We ran DFT-LDA on the (100) surface of Sr2TiSnO6 [I4/m] (11.2 Å film) and found that its theoretical minimum direct energy gap is 2.681 eV.

We ran PBE+D3(BJ) on a sheet of Sn3GeSSe7 [Pm] (1 layer) and found that its harmonic mean of the directional hole effective masses is 0.359 mₑ.